Simulation summary

Mg3 Si2 Y2 (C2/m)
functional: DFT (LDA)
DOS within ~0.2 eV of E_F: 0.541 states/eV per atom

V2GaS4 (I41/amd), -2% uniaxial strain along [110]
functional: DFT (r2SCAN)
theoretical band gap E_g: 0.00 eV

CuAl (R-3m)
functional: DFT (PBEsol)
formation enthalpy: -0.12 eV atom⁻¹
measured: CuAl (C2/m): formation enthalpy = -9.5 kcal/mol (298 K)

Co1 Fe5 Ge1 Mn1 (P2/m), +1% biaxial strain in the (100) plane
functional: hybrid DFT (HSE06)
DOS within ~0.4 eV of E_F: 0.387 states/eV per atom
spin polarisation of the electronic states near the Fermi level: -43.10 %
largest atomic spin magnetic moment: 3.676 μ_B